Simulation summary

According to rVV10, AsPO2F6 (P-1) (at 4 GPa) has a lowest optical-branch frequency at the BZ center (negative for an imaginary mode) of 56.66 cm^-1.
According to hybrid DFT (HSE06), ordered YAl0.5In0.5O3 (Cm) (biaxial ε_∥ = -2%, (100) plane) (remark: without LO-TO splitting) has a highest Γ-point phonon frequency of 775 cm^-1.
At the mBEEF level, Cs2Ca2AsP (P4mm) (remark: doubtful) shows a hole eff. mass (directional harmonic avg.) of 1.441 m_0.
According to MACE-MPA-0 (machine-learned potential), Hg2Pd3 intermetallic (C2/m) (lattice parameters set to Hg2Ag3 values) (remark: without LO-TO splitting) has a highest Γ-point phonon frequency of 106 cm^-1.
At the DFT-LDA level, WAl intermetallic (Fd-3m) shows a density of states within about 0.2 eV of the Fermi energy of 0.252 states/eV per atom and a mean Fermi velocity ⟨v_F⟩ of 4.944 10⁵ m/s.
At the DFT (PBEsol) level, ordered Ga0.5Al0.5N (R-3m) (uniaxial [11-20] strain of +1.6%) shows a volume per atom of 8.9 Å³ per atom.
At the GFN1-xTB (tight binding) level, 4H-Ge (P63/mmc) (started as P63/mmc) shows a ΔE vs. the cubic diamond phase of 6.37 meV atom⁻¹.
According to DFT (r2SCAN), CdC2N2Se2 (C2/c) (remark: doubtful) has a hole eff. mass (directional harmonic avg.) of 1.466 m_0.
According to DFT (PBEsol), B2 RuAl (Pm-3m) (+0.75% biaxial strain in the (110) plane) (remark: without LO-TO splitting) has a highest Γ-point phonon frequency of 324 cm^-1.
According to DFT-LDA, ordered Sc2In0.5Ga0.5N (P-6m2) (remark: doubtful: it includes the strain energy of another functional's geometry) has a formation energy per atom of -1.49 eV/atom.
According to DFT (r2SCAN), CsYMgSe3 (Cmcm) (remark: doubtful) has a conduction-band effective mass of 0.60 m_0.
According to r2SCAN0, Al2NP (Pmn21) (-1.5% biaxial strain in the (001) plane) has a calculated lowest direct band-gap energy E_dir of 2.048 eV.